Hf2MgN (space group Cmcm, #63) was studied in PBEsol, where its density of states within about 0.2 eV of the Fermi level equals 0.513 states/eV per atom, its shear modulus (Hill average) equals 68.14 GPa, its Young's modulus (Hill average) equals 170.5 GPa, its Poisson's ratio (Hill average) equals 0.251, its longitudinal speed of sound in a polycrystal equals 4.540 km/s and its transverse speed of sound in a polycrystal equals 2.617 km/s.